Calculated properties

compound  system  functional  remark  result
conversion of H₃PO₄ and Ge(OH)₃(NHGeF₃) to P(O)(OH)₂(OGeF₃) and Ge(OH)₃(NH₂) in an aqueous medium  1 mol dm⁻³ in pure water, undissociated forms, no explicit solvent  ωB97M-V/SMD//B3LYP-D4  checked against only a few measurements  reaction free energy at 25 °C 20.4 kJ/mol; ΔE_elec of reaction 19.9 kJ/mol
the aqueous reaction H2O + H16GeSi9 (SMILES [SiH2]1[SiH]2[SiH2][SiH]3[SiH2][SiH]1[SiH2][SiH]([SiH2]2)[GeH2]3) → H18GeOSi9 (SMILES [OH][GeH2][SiH]1[SiH2][SiH]2[SiH2][SiH2][SiH2][SiH]([SiH2]2)[SiH2]1)  undissociated molecules at 1 mol/L in pure water, no explicit solvent  LC-ωPBE-D3(BJ)/SMD//B3LYP-D4  checked against only a few measurements  reaction free energy at 25 °C 52.1 kJ/mol
the aqueous reaction CH3C(O)OOH + SiF2(OH)(GeH3) → CH3COOH + SiF2(OH)(OGeH3)  undissociated molecules at 1 mol/L in pure water, no explicit solvent  ωB97M-V/SMD//B3LYP-D4  checked against only a few measurements  reaction free energy at 25 °C -474.9 kJ/mol; ΔE_elec of reaction -480.4 kJ/mol
the aqueous reaction HF + In(OH)2(NHInF2(H2O))(H2O) → In(OH)2(NH2)(H2O) + InF3(H2O)  undissociated molecules at 1 mol/L in pure water, no explicit solvent  LC-ωPBE-D3(BJ)/SMD//B3LYP-D4  checked against only a few measurements; the continuum hydrates HF too weakly  reaction free energy at 25 °C -21.9 kJ/mol
H₃PO₄ + Cd(OH)(TeH)(H₂O)₂ = P(O)(OH)₂(OCd(OH)(H₂O)₂) + TeH₂ (aqueous, forward reaction)  1 mol dm⁻³ in pure water, undissociated forms, no explicit solvent  DLPNO-CCSD(T)/CBS//B3LYP-D4 plus ωB97M-V/SMD solvation  checked against only a few measurements  reaction free energy at 25 °C 25.9 kJ/mol
conversion of SiF₂(NH₂)(N(SiH₃)₂) and H₂O₂ into SiF₂(NH₂)(OOH) and SiH₃(NHSiH₃) in water  1 mol dm⁻³ in pure water, undissociated forms, no explicit solvent  ωB97M-V/SMD//B3LYP-D4  checked against only a few measurements  reaction free energy at 25 °C -10.6 kJ/mol; ΔE_elec of reaction 0.8 kJ/mol
conversion of H₂O₂ and SiF₂(OH)(CH₂SiH₃) to H₂O and SiF₂(OH)(OCH₂SiH₃) in an aqueous medium  1 mol dm⁻³ in pure water, undissociated forms, no explicit solvent  PBE0-D3(BJ)/SMD//B3LYP-D4  checked against only a few measurements  reaction free energy at 25 °C -288.9 kJ/mol
conversion of HF and Si(OH)₃(SiF₃) to SiHF₃ and SiF(OH)₃ in an aqueous medium  1 mol dm⁻³ in pure water, undissociated forms, no explicit solvent  DLPNO-CCSD(T)/CBS//B3LYP-D4 plus ωB97M-V/SMD solvation  checked against only a few measurements; the continuum hydrates HF too weakly  reaction free energy at 25 °C -173.7 kJ/mol
aqueous reaction Si(CH3)2(OSiH3)(CH=CH2) + H2O → Si(OH)(CH3)2(CH=CH2) + SiH3(OH)  1 mol dm⁻³ in pure water, undissociated forms, no explicit solvent  PBE0-D3(BJ)/SMD//B3LYP-D4  checked against only a few measurements  reaction free energy at 25 °C 9.3 kJ/mol
the aqueous reaction Si(CH3)2(OSiH3)(C(CH3)3) + HF → SiF(CH3)2(C(CH3)3) + SiH3(OH)  undissociated molecules at 1 mol/L in pure water, no explicit solvent  DLPNO-CCSD(T)/CBS//B3LYP-D4 plus ωB97M-V/SMD solvation  checked against only a few measurements; the continuum hydrates HF too weakly  reaction free energy at 25 °C -34.8 kJ/mol
conversion of SiF₃(NHCH₃) and H₂O to CH₃(NH₂) and SiF₃(OH) in an aqueous medium  1 mol dm⁻³ in pure water, undissociated forms, no explicit solvent  ωB97M-V/C-PCM//B3LYP-D4  checked against only a few measurements  reaction free energy at 25 °C -38.9 kJ/mol
conversion of Si(NH₂)₂(NHSiH₃)₂ and H₂O₂ to SiH₃(NH₂) and Si(NH₂)₂(OOH)(NHSiH₃) in an aqueous medium  1 mol dm⁻³ in pure water, undissociated forms, no explicit solvent  LC-ωPBE-D3(BJ)/SMD//B3LYP-D4  checked against only a few measurements  reaction free energy at 25 °C -18.2 kJ/mol
conversion of H₂O₂ and Si(OSiH₃)₃(NHSiH₃) to SiH₃(NH₂) and Si(OOH)(OSiH₃)₃ in an aqueous medium  1 mol dm⁻³ in pure water, undissociated forms, no explicit solvent  DLPNO-CCSD(T)/CBS//B3LYP-D4 plus ωB97M-V/SMD solvation  checked against only a few measurements  reaction free energy at 25 °C -11.1 kJ/mol
the aqueous reaction SiF(OH)2(CH3) + H2O2 → SiF(OH)2(OCH3) + H2O  undissociated molecules at 1 mol/L in pure water, no explicit solvent  ωB97M-V/SMD//B3LYP-D4  checked against only a few measurements  reaction free energy at 25 °C -320.6 kJ/mol; ΔE_elec of reaction -339.1 kJ/mol
conversion of Cl₂ and SiH(OSiH₃)₃ to HCl and SiCl(OSiH₃)₃ in an aqueous medium  1 mol dm⁻³ in pure water, undissociated forms, no explicit solvent  ωB97M-V/C-PCM//B3LYP-D4  checked against only a few measurements  reaction free energy at 25 °C -287.5 kJ/mol
conversion of H₂O₂ and Si(OH)₂(NHSiH₃)(CH₂SiH₃) to SiH₃(NH₂) and Si(OH)₂(OOH)(CH₂SiH₃) in an aqueous medium  1 mol dm⁻³ in pure water, undissociated forms, no explicit solvent  DLPNO-CCSD(T)/CBS//B3LYP-D4 plus ωB97M-V/SMD solvation  checked against only a few measurements  reaction free energy at 25 °C -15.8 kJ/mol
the aqueous reaction H3PO4 + In(OH)2(OInF2(H2O))(H2O) → P(O)(OH)2(OInF2(H2O)) + In(OH)3(H2O)  undissociated molecules at 1 mol/L in pure water, no explicit solvent  PBE0-D3(BJ)/SMD//B3LYP-D4  checked against only a few measurements  reaction free energy at 25 °C 7.0 kJ/mol
H₃PO₄ + Si(OH)₂(OSiH₃)(CH₂CH₂CF₃) = Si(OH)₂(CH₂CH₂CF₃)(OP(O)(OH)₂) + SiH₃(OH) (aqueous, forward reaction)  1 mol dm⁻³ in pure water, undissociated forms, no explicit solvent  LC-ωPBE-D3(BJ)/SMD//B3LYP-D4  checked against only a few measurements  reaction free energy at 25 °C 10.5 kJ/mol
aqueous reaction HOOCCOOH + Al(OH)2(NHAl(OH)2(H2O))(H2O) → Al(OH)2(OC(O)(C(O)(OH)))(H2O) + Al(OH)2(NH2)(H2O)  1 mol dm⁻³ in pure water, undissociated forms, no explicit solvent  r²SCAN-D4/SMD//B3LYP-D4  checked against only a few measurements  reaction free energy at 25 °C -55.8 kJ/mol
conversion of CH₃C(O)OOH and GeF(OH)(GeH₃)₂ to CH₃COOH and GeF(OH)(GeH₃)(OGeH₃) in an aqueous medium  1 mol dm⁻³ in pure water, undissociated forms, no explicit solvent  LC-ωPBE-D3(BJ)/SMD//B3LYP-D4  checked against only a few measurements  reaction free energy at 25 °C -379.3 kJ/mol
the aqueous reaction HF + SiF3(Si(GeH3)(SiH3)2) → SiF4 + SiH(GeH3)(SiH3)2  undissociated molecules at 1 mol/L in pure water, no explicit solvent  ωB97M-V/C-PCM//B3LYP-D4  checked against only a few measurements  reaction free energy at 25 °C -120.4 kJ/mol
aqueous reaction H3PO4 + Y(OH)2(OYF2(H2O))(H2O) → YF2(OP(O)(OH)2)(H2O) + Y(OH)3(H2O)  1 mol dm⁻³ in pure water, undissociated forms, no explicit solvent  PBE0-D3(BJ)/SMD//B3LYP-D4  checked against only a few measurements  reaction free energy at 25 °C -20.7 kJ/mol
the aqueous reaction H2O2 + Y(OH)2(OHf(OH)3)(H2O) → Hf(OH)3(OOH) + Y(OH)3(H2O)  undissociated molecules at 1 mol/L in pure water, no explicit solvent  ωB97M-V/SMD//B3LYP-D4  checked against only a few measurements  reaction free energy at 25 °C 8.5 kJ/mol; ΔE_elec of reaction 29.6 kJ/mol
conversion of HF and Si(OH)(GeH₃)₃ to SiF(GeH₃)₃ and H₂O in an aqueous medium  1 mol dm⁻³ in pure water, undissociated forms, no explicit solvent  DLPNO-CCSD(T)/CBS//B3LYP-D4 plus ωB97M-V/SMD solvation  checked against only a few measurements; the continuum hydrates HF too weakly  reaction free energy at 25 °C -30.8 kJ/mol